Simulation summary

At the rVV10 level, the point defect P$_{\mathrm{Se}}$ (site 2 of 2) in hexagonal NbSe$_{2}$ in No. 194 (1 in 32) shows a density of states within about 0.4 eV of the Fermi level of 0.646 states/eV per atom.
According to mBEEF, hexagonal MgLaSn in No. 194 has a density of states within about 0.4 eV of the Fermi level of 0.528 states/eV per atom.
At the r²SCAN level, monoclinic Ta$_{8}$VMo in No. 8 shows a density of states within about 0.4 eV of the Fermi level of 1.197 states/eV per atom and an energy of mixing from V9Mo and Ta9Mo in the C2/m structure of 15.64 meV/atom.
At the r2SCAN+rVV10 level, NbIr3 in Pm-3m shows a density of states within about 0.4 eV of the Fermi level of 0.376 states/eV per atom.
At the HSE06 level, In substituting for Sn in Cu10Sn3 in P63/m (1 in 6) (remark: doubtful) shows a density of states within about 0.4 eV of the Fermi level of 0.173 states/eV per atom.
According to r²SCAN, the point defect V$_{\mathrm{Ti}}^{×}$ (next to 4 Cu, 2 Mo and 8 Ti) in tetragonal Ti$_{5}$MoCu$_{2}$ in No. 139 (32-atom cell) has a density of states within about 0.4 eV of the Fermi level of 1.150 states/eV per atom.
At the MS-B86bl level, monoclinic ZrAl$_{8}$B$_{18}$ in No. 15 (middle pair) shows a density of states within about 0.4 eV of the Fermi level of 0.135 states/eV per atom.
According to HSE06, the point defect Co$_{\mathrm{Si}}^{×}$ in tetragonal CoTi$_{2}$Si$_{2}$ in No. 127 (30-atom cell) has a density of states within about 0.4 eV of the Fermi level of 0.320 states/eV per atom.